DFT results

rev-vdW-DF2 gives the reaction PH* → H* + P* on Al/Cu-terminated θ-CuAl2(101) (remark: this method missed its lab check) an activation barrier relative to the adsorbed reactant of 0.51 eV.
RPBE//rev-vdW-DF2 gives the bond-breaking step IrH(PF$_3$)$_4$* → Ir(PF$_3$)$_4$* + hydrogen adatom on iridium (111) with a preadsorbed NH density of 5.6 nm⁻² (cell cross-section 1.61 nm^2) (remark: the layer has a lower arrangement that the search missed; the search may have missed a lower arrangement of the layer; the reactant is unbound in this method, so this means little) an activation barrier relative to the adsorbed reactant of 0.84 eV.
rev-vdW-DF2 predicts that SiH$_2$I$_2$* → SiH$_2$I* + I* on Co-precovered Co/Si-terminated CoSi(100) (20.5 Co/nm²) (cell cross-section 1.17 nm^2) (remark: this method missed its lab check on clean surfaces' barriers; further bonds break past the saddle) has an apparent activation barrier, referenced to the gas-phase reactant of -1.40 eV.
r²SCAN gives tetragonal TiO$_2$ (I4$_1$/amd, #141) (anatase, tension in the [001] direction, remaining stresses allowed to relax) an E$_{strain}$ at tensile strain ε = 1% of 0.5 meV per atom, an E$_{strain}$ at tensile strain ε = 2.5% of 2.6 meV per atom, an E$_{strain}$ at tensile strain ε = 5% of 10.1 meV per atom, an E$_{strain}$ at tensile strain ε = 7.5% of 22.0 meV per atom, an E$_{strain}$ at tensile strain ε = 10% of 37.9 meV per atom and an E$_{strain}$ at tensile strain ε = 12.5% of 57.6 meV per atom.
HISS predicts that the Si-vacancy pair (Si$_{Al}$–V$_{Al}$) in wurtzite AlN (spin-polarized, total moment 3 μB at charge state +1 and 2 μB at charge state 0) (remark: the spin is unsure; such values missed their lab check) has a lattice relaxation energy in charge state +1, starting from the relaxed structure of charge state 0 of 0.84 eV, a S (q = +1, from the q = 0 geometry) of 11, an effective vibrational quantum ħΩ at charge +1 along the generalized coordinate Q between charge states +1 and 0 of 67 meV, a lattice relaxation energy in charge state 0, starting from the relaxed structure of charge state +1 of 0.79 eV, a S (q = 0, from the q = +1 geometry) of 10 and an effective vibrational quantum ħΩ at charge 0 along the generalized coordinate Q between charge states +1 and 0 of 70 meV.
r²SCAN+rVV10 predicts that CF$_4$ on GaN(0001) with 75% of top Ga sites capped by NH$_2$ and 25% by NH$_3$ (molecular adsorption, coverage 0.95 nm⁻²) (remark: not checked against measurements; the slab has an unscreened polarization field) has an E$_{slab}$+ads − E$_{slab}$ − E$_{ads}$,free of -0.22 eV.
r²SCAN gives Ti on Hf's site next to interstitial Li in monoclinic HfO2 (P21/c) (in its lowest form at each charge) (remark: not checked against measurements) a lowest diagonal component of the elastic dipole tensor in its principal axes, for charge state +1 and a Fermi level at the valence band edge (positive if it swells the crystal) of -10.0 eV, a P$_2$ (principal elastic dipole components ordered P$_1$ ≤ P$_2$ ≤ P$_3$, positive = expansive), q = +1, E$_F$ = E$_{VBM}$ of -1.6 eV and a highest principal component of the elastic dipole tensor, P$_{max}$ (charge state +1, Fermi level at the valence band maximum, positive for expansion of the host) of 1.1 eV.
rev-vdW-DF2//r²SCAN+rVV10 predicts that the reaction BCl3 → BCl2* + Cl* (dissociative adsorption) on clean α-Al$_2$O$_3$(0001) surface (periodic surface cell, 1.37 nm²) (remark: r2SCAN+rVV10 missed its lab check on barriers; the product has a lower form) has a reverse activation barrier E$_a$(rev) of 0.18 eV.
r²SCAN gives atomic Co incorporated interstitially in silicon-rich a-SiN:H ([H] = 13 at.%) (net charge +2, Fermi energy at midgap, cell average over ground-state sites) (remark: not checked against measurements; the glass is a bond-switching model; charge or spin leaves the guest in some cells; the glass settled further in some cells) a solution energy with bulk cobalt as the reference state of 3.16 eV and a solution energy with a gas-phase Co atom as reference of -1.46 eV.
HSE gives Ge on Si's site next to Sn on Si's site in α-quartz SiO2 (P3221) (net spin 0 μB at charge 0 and 1 μB at charge -1) (remark: the same atoms are lower as another defect; such values missed their lab check) a lattice relaxation energy in charge state 0, starting from the relaxed structure of charge state -1 of 2.04 eV and a lattice relaxation energy in charge state -1, starting from the relaxed structure of charge state 0 of 1.50 eV.
r²SCAN on HSE06 geometries gives Nb replacing Si (Nb$_{Si}$) in β-Si$_3$N$_4$ (P6$_3$/m, #176) (charge -1, spin 1, about Cs symmetry, nucleus: Si with 4 N at 1.67 to 1.76 Å, 3.02 Å from the atom with the most spin, mean of 2 alike) (remark: the isotropic part lacks core polarization) an isotropic hyperfine interaction with the ²⁹Si nucleus of -11.5 MHz and an axial spin-dipolar term b of the ²⁹Si A-tensor (A∥ = a$_{iso}$ + 2b) of 0.53 MHz.
DFT-LDA predicts that t-phase HfO$_2$ (space group P42/nmc) with 6.25 cation% Y and 3.12 cation% W (no applied stress, one SQS realization with cell contents Hf$_{29}$Y$_2$WO$_{64}$) (remark: not checked against measurements; the tetragonal cell is distorted, and is tetragonal only on average) has an average high-frequency dielectric constant ε$_∞$ of 5.25.
RPBE//rev-vdW-DF2 gives Ru(MeCp)2 adsorbed on Ru(0001) precovered with 7.5 NH per nm² (1.59 nm² cell) (remark: the same calculation in rev-vdW-DF2 missed its lab check on clean surfaces; the layer has a lower arrangement that the search missed) a chemisorption or physisorption energy (negative if bound) of 0.31 eV.
LAK ΔSCF on r²SCAN geometries predicts that an O atom (neighbours Ga at 1.89 Å (which has 4 O), Zn at 1.93 Å (4 O), In at 2.07 Å (6 O)) in amorphous In-Ga-Zn oxide (In:Ga:Zn = 1:3:6) (defect-free, quenched sample 5) (remark: not checked against measurements; a learned potential made the glass) has an oxygen 1s core-level binding energy minus its mean value in the film without defects of 0.12 eV.
HSE06-D3(BJ)//r²SCAN+rVV10 predicts that the reaction SiH3* → SiH2* + H* (decomposition of an adsorbed fragment; the group's H moves to a surface In atom that is two bonds from its site, and its Si atom bonds to a surface As atom that is bonded to its site) at two bonded surface atoms (In-SiH3 and As-H) on otherwise clean InAs(110) (1.57 nm² cell) (remark: not checked against measurements) has a Δ$_r$E of 0.89 eV and a reaction energy to the product at the most stable site found of 0.69 eV.
r²SCAN gives an In atom (bonded to 4 O and 1 H; to 4 O without the defect; 2.08 Å from the defect) at interstitial H (charge -1; as H on metal; nearest metals In at 2.0 Å, In at 2.1 Å, In at 2.1 Å, In at 2.4 Å and In at 4.0 Å) in amorphous In-Ga oxide (In:Ga = 3:1) (remark: not checked against measurements; a learned potential made the glass; usually not the lowest form at this charge; without the cell's charged background, about 0.2 eV higher per unit of positive charge; with the core hole its sign may differ) an In 1s binding energy shift without final-state effects, relative to the In average in the defect-free film of 0.03 eV and an initial-state In 1s core-level binding energy shift relative to the same atom in the defect-free structure of -0.21 eV.
DD-PBE0 on HSE06 geometries predicts that P on Si's site next to vanadium (V, which isn't a vacancy) on Si's site in 4H-SiC (P63mc) (4H polytype, charge 0, spin 1, on the quasi-cubic site of Si and the quasi-cubic site of Si, about C1 symmetry, nucleus: Si with 4 C at 1.83 to 1.93 Å, 3.08 Å from the atom with the most spin) (remark: the isotropic part lacks core polarization) has an isotropic hyperfine interaction with the ²⁹Si nucleus of -18.8 MHz and an axial spin-dipolar term b of the ²⁹Si A-tensor (A∥ = a$_{iso}$ + 2b) of -0.76 MHz.
r²SCAN+rVV10 predicts that one Sc atom on free-standing monolayer 1H-MoSe2 with a vacancy of one Mo and three of its Se neighbours (cut from the upper face) (where it lands from above) (remark: this method missed its lab check) has a height relative to the layer mid-plane (negative below) of 0.46 Å.
PBEsol ΔSCF on r²SCAN+rVV10 geometries predicts that an F atom (bonded to 2 Al of the surface) of reacted NF3 (split into N (on Al) and 3 × F (on Al)) on adsorbate-free Al (111) facet (0.91 nm⁻² coverage) (remark: its lab check passed, but had no case like this; other products may be lower) has a BE(F 1s) relative to the Fermi edge with single-line experimental calibration of 686.01 eV.
BEEF-vdW on rev-vdW-DF2 geometries gives an ordered monolayer of the thiol C10H5F17S (R-SH → RS* + H*, R = 1H,1H,2H,2H-perfluorodecyl, H* on a surface anion) on bare rutile GeO$_2$(110) (molecules packed at 2.8 per nm², 1 to a cell) (remark: this kind of calculation missed its lab check; sensitive to the slab's thickness; such changes were mostly too negative) a change in work function after coating, taken as the vacuum-level step with band bending neglected of -0.69 eV.
optB88-vdW//rev-vdW-DF2 predicts that RhCl3 on Si/Rh(111) at an Si precoverage of 9.9 atoms/nm² (simulation cell of 1.01 nm² in the surface plane) (remark: the same calculation in rev-vdW-DF2 missed its lab check on clean surfaces; a bond is so stretched that an adsorbate may be little more than its pieces; it may split as it lands) has a chemisorption or physisorption energy (negative if bound) of -6.44 eV.
rev-vdW-DF2 predicts that a bilayer of GaSe-type GaInS2 (S-Ga-In-S from the bottom) on GaSe midway between AbbA BccB and AbbA CaaC stacking (site order bottom to top, uppercase = anion, coherently strained layers) (remark: not checked against measurements; sensitive to the choice of valence shells) has a stacking energy relative to AbbA BccB of 16.33 meV per unit cell and an interlayer separation measured between the facing planes of atoms of 3.259 Å.
HSE gives W on Hf's site in HfZrO4 (Pc) (polar orthorhombic phase, Hf and Zr in alternate (001) planes, charge -2, spin 1, about C1 symmetry, nucleus: Zr with 7 O at 2.06 to 2.33 Å and 1 W at 2.87 Å, 2.87 Å from the atom with the most spin) (remark: not checked against measurements; this charge is never the stable one) a ⁹¹Zr quadrupole coupling constant C$_Q$ of 28.0 MHz and an asymmetry parameter of the electric-field-gradient (EFG) tensor of 0.36.
r²SCAN with half a core hole predicts that an O atom (of a hydroxyl; neighbours Ga at 1.89 Å (which has 4 O), Zn at 2.02 Å (4 O), Zn at 2.20 Å (5 O); H at 1.007 Å; 1.01 Å from the defect) at interstitial H (charge +1; as a hydroxyl; nearest metals Ga at 2.4 Å, Zn at 2.5 Å, Zn at 2.5 Å, Ga at 2.6 Å and Ga at 2.8 Å) in a-GaZnO (Ga:Zn = 5:1) (convolved with a 1 eV broadening function, energies calibrated on the observed peak of ZnO) (remark: such values missed their lab check; a learned potential made the glass) has a rising-edge energy at 0.25 Mb in the O K-edge absorption spectrum of 534.51 eV, an intensity-weighted mean energy of the O K-edge absorption (528–548 eV) of 540.65 eV, an energy of the 1st of 3 peaks in the oxygen K-edge X-ray absorption spectrum of 536.2 eV, an O K-edge XAS peak position (peak 2 of 3) of 539.2 eV and a position of the 3rd of 3 oxygen K-edge X-ray absorption peaks of 541.2 eV.
rev-vdW-DF2 predicts that the elementary step RuCl2(CO)3* → RuCl(CO)3* + Cl* on RuSi(110) (CsCl structure, Ru/Si termination) precovered with 10.3 H nm⁻² (simulation cell of 0.97 nm² in the surface plane) (remark: this method missed its lab check on clean surfaces' barriers) has an activation barrier relative to the adsorbed reactant of 0.45 eV, an apparent activation barrier, referenced to the gas-phase reactant of -1.76 eV and a TS energy shift, covered minus clean surface, gas-referenced of 1.11 eV.
LC-ωPBE-D3(BJ)/SMD//B3LYP-D4 with no outer waters and a literature proton hydration energy gives [Pd(C$_3$H$_2$O$_4$)(H$_2$O)$_2$] = [Pd(C$_3$H$_2$O$_4$)(OH)(H$_2$O)]⁻ + H⁺ in aqueous solution (ligand, in any protonation state: malonate) (remark: the same calculation in ωB97M-V/SMD missed its lab check; the method's mean absolute error on like measurements is 4.1 log units) a −log K$_a$ at 25 °C of 7.0.
optB88-vdW//rev-vdW-DF2 predicts that the reaction Mo(NH3)I2* → Mo(NH3)I* + I* on Mo/N-terminated β-Mo2N(001) (remark: this method puts whole depositions too far uphill) has a reaction energy E$_{rxn}$, non-interacting separate adsorbates of -0.21 eV.
HSE predicts that the Al-Sc pair (Al$_{Mg}$–Sc$_{Mg}$) in cubic MgO (Fm$\bar{3}$m, #225) (charge +1, spin 1/2, about C2v symmetry, nucleus: Mg with 6 O at 2.08 to 2.35 Å, 2.99 Å from the atom with the most spin, mean of 2 alike) has a ²⁵Mg quadrupolar coupling constant C$_Q$ of 5.77 MHz, an asymmetry parameter of the electric-field-gradient (EFG) tensor of 0.35, a N↑ − N↓ in the atom's Voronoi cell of 0.024 electrons, a s contribution to the site's PAW-sphere spin magnetisation of 0.002 electrons, a PAW-sphere p spin population of the atom of 0.002 electrons and a d contribution to the site's PAW-sphere spin magnetisation of 0.002 electrons.
r²SCAN molecular dynamics predicts that a primary Sb recoil in Sb$_2$Te$_3$ (tetradymite-type (R-3m), 6-fold Te coordination of the PKA, 140 atoms, 0 K, r2SCAN+rVV10 lattice constants, PKA launched ~3° from the reversed direction of one bond, 3° from the nearest PKA→neighbour bond vector, polar angle 127° from c, passing 0.2 Å from the Te atom 3.2 Å along its path, one run with E$_{PKA}$ = 22.6 eV) has a potential energy relative to the perfect crystal at 77.58 fs of 10.81 eV, a potential energy relative to the perfect crystal at 113.13 fs of 5.70 eV, a potential energy relative to the perfect crystal at 173.32 fs of 8.54 eV, a potential energy relative to the perfect crystal at 257.43 fs of 11.23 eV, a potential energy relative to the perfect crystal at 384.93 fs of 10.90 eV and a potential energy relative to the perfect crystal at 579.93 fs of 9.01 eV.
r²SCAN gives Nb hopping between interstitial positions in orthorhombic NiSi (Pnma, #62) (short axis b, intermediate axis a, long axis c) a Bader atomic charge of niobium in the transition-state configuration of 1.04 e, a μ(Nb) at the transition state of 0 μB, a transition-state relaxation volume of 25.7 Å³, a shortest Nb–Si separation in the transition-state geometry of 2.42 Å and a shortest Nb–Ni separation in the transition-state geometry of 2.56 Å.
HSE06 at r²SCAN's lattice gives the N-vacancy pair (N$_{O}$–V$_{Sc}$) in cubic Sc$_2$O$_3$ (q = +4, point group C1) an average N–O bond length over 2 bonds to the defect N of 1.227 Å.
HSE06 (relaxed in HSE06) gives H interstitial in amorphous In-Ga-Zn-O (In:Ga:Zn = 3:1:2) (electron chemical potential at the CBM, ½H$_2$ as the reservoir) (remark: a learned potential made the glass; the activation energy is too high, to judge by measurements) a σ(E$_f$,min + E$_m$,LR) over samples, q = +1 of 0.13 eV.